Computed values

compound & case & theory & remark & C_Q(¹⁷O) [MHz] \\
\hline
a-InGaZnO4 at a low density of 5.24 g/cm³ & O atom (bonded to 1 In, 1 Ga and 2 Zn at 1.92 to 2.25 Å), no defects, quench #2 & LAK on r2SCAN geometries & such values missed their lab check; a learned potential made the glass & 1.60 \\